DFT results

formula, case, method, remark, "hydrostatic strain-induced shift in formation energy for charge state q = +1 at ΔV/V = -1.5%, with E_F at the valence band maximum [meV]", "hydrostatic strain-induced shift in formation energy for charge state q = +1 at ΔV/V = +1.5%, with E_F at the valence band maximum [meV]", "change in defect formation energy at -2% biaxial strain in the (001) plane for charge state +1, with the Fermi level at the VBM [meV]", "change in defect formation energy at +2% biaxial strain in the (001) plane for charge state +1, with the Fermi level at the VBM [meV]", "formation energy change ΔE_form at the VBM for defect charge +1 (uniaxial stress ∥ [100], -1% strain) [meV]", "formation energy change ΔE_form at the VBM for defect charge +1 (uniaxial stress ∥ [100], +1% strain) [meV]"
theta-aluminium oxide, "Mg–N defect pair (Mg(Al)–N(O)), in its lowest form at each charge", HSE06, the supercell may bias an open shell's anisotropy; not checked against measurements, 162, -166, 264, -266, -31, 34